DFT results

| formula | space group | case | method | remark | result | experiment |
|---|---|---|---|---|---|---|
| ordered SnS₀.₅Se₁.₅ | P3̄m1, #164 | on the lattice of Mo2SSe3 | r2SCAN+D3(BJ) | - | density of states within about 0.4 eV of the Fermi energy 0.488 states/eV per atom | - |
| RuCoIr2Si8 | P2/m | +1.5% uniaxial strain along [010] | vdW-DF-cx | - | density of states within about 0.4 eV of the Fermi energy 0.442 states/eV per atom | - |
| modified-fluorite O₂Ru | - | - | GGA-PBEsol | - | density of states within about 0.4 eV of the Fermi energy 0.486 states/eV per atom; G_VRH 162.2 GPa; E_Hill 415.2 GPa; c11 505.2 GPa; c12 218.1 GPa; c44 176.1 GPa | C44 144 GPa (cubic Pa-3, Brillouin scattering) |
| Co₆HfSi₆Zr₂ | C2/m, #12 | +2% biaxial strain in the (100) plane | GGA-PBE | - | density of states within about 0.4 eV of the Fermi energy 0.658 states/eV per atom; strain energy per atom 10.67 meV atom⁻¹; average in-plane normal stress (+ tensile, − compressive) 5.868 GPa | - |
| IrNi2Cu | P4/mmm | - | GGA-PBE | - | density of states within about 0.4 eV of the Fermi energy 1.461 states/eV per atom; spin polarization near the Fermi level -27.21 %; maximum spin magnetic moment on a single atom 0.542 Bohr magnetons | - |
| B₆Nb₅ | Cmmm, #65 | - | r²SCAN | - | density of states within about 0.4 eV of the Fermi energy 0.268 states/eV per atom | - |
| N₂TaV | P6̄, #174 | +1% biaxial strain in the (0001) plane | GGA-PBE | - | density of states within about 0.4 eV of the Fermi energy 0.243 states/eV per atom; strain energy per atom 4.086 meV atom⁻¹; average in-plane normal stress (+ tensile, − compressive) 6.338 GPa | - |
| Pb3ZrPtS7 | I4mm | - | r²SCAN | doubtful | density of states within about 0.4 eV of the Fermi energy 0.208 states/eV per atom | - |
| HfW2TiSi4 | Pm | - | r²SCAN | - | density of states within about 0.4 eV of the Fermi energy 0.524 states/eV per atom | - |
| ordered Co₂Si₀.₂₅Ge₀.₇₅ | Imm2, #44 | - | r²SCAN | - | density of states within about 0.4 eV of the Fermi energy 0.960 states/eV per atom | - |
| TaTe₂ | Pa3̄, #205 | - | LDA | - | density of states within about 0.4 eV of the Fermi energy 1.181 states/eV per atom | - |
| Al₂Bi₃FeO₉ | P4/mmm, #123 | - | SCAN | - | density of states within about 0.4 eV of the Fermi energy 0.103 states/eV per atom; spin polarization near the Fermi level -21.79 % | - |
| Nb₃O₈Ru | R3̄, #148 | - | vdW-DF2 | doubtful: the average over energy may be far from the value at the Fermi level itself, and can even change the other way | density of states within about 0.4 eV of the Fermi energy 0.661 states/eV per atom | - |
| NaS₂V | C2/m, #12 | +4.5% biaxial strain in the (001) plane | GGA-PBE | doubtful | density of states within about 0.4 eV of the Fermi energy 0.746 states/eV per atom | - |
| Fe₅O₈Zn | F4̄3m, #216 | -1.2% uniaxial strain along [110] | GGA-PBE | doubtful | density of states within about 0.4 eV of the Fermi energy 0.514 states/eV per atom; spin polarization near the Fermi level -40.43 % | - |
| NbS₅Se₃W₃ | P3m1, #156 | - | r2SCAN+D3(BJ) | - | density of states within about 0.4 eV of the Fermi energy 0.223 states/eV per atom | - |
| AlLiNi₄Se₈ | F4̄3m, #216 | - | WC | - | density of states within about 0.4 eV of the Fermi energy 0.616 states/eV per atom | - |
| CSi₇ | C2/m, #12 | +2.25% biaxial strain in the (001) plane | GFN1-xTB (tight binding) | - | density of states within about 0.4 eV of the Fermi energy 0.121 states/eV per atom | - |
| FeN | I4/mmm, #139 | - | revPBE | - | density of states within about 0.4 eV of the Fermi energy 1.091 states/eV per atom; maximum spin magnetic moment on a single atom 2.055 Bohr magnetons | - |
| AlNbC2 | P3m1 | on the lattice of AlVC2 | AM05 | - | density of states within about 0.4 eV of the Fermi energy 0.194 states/eV per atom | - |
| Ge₂SiTa | P4̄m2, #115 | - | GGA-PBEsol | doubtful | density of states within about 0.4 eV of the Fermi energy 0.675 states/eV per atom | - |
| CFe₄ | Pm3̄m, #221 | spins alternating (111) planes | LDA | doubtful | density of states within about 0.4 eV of the Fermi energy 1.380 states/eV per atom | - |
| C₄SiTa₆Zr | P6̄m2, #187 | on the lattice of Ta6AlSiC4 | GGA-PBE | - | density of states within about 0.4 eV of the Fermi energy 0.516 states/eV per atom | - |
| BaCuF4 | Cmc21 | - | r²SCAN | doubtful: this method may have relaxed the cell to another structure than the given one | density of states within about 0.4 eV of the Fermi energy 0.303 states/eV per atom | - |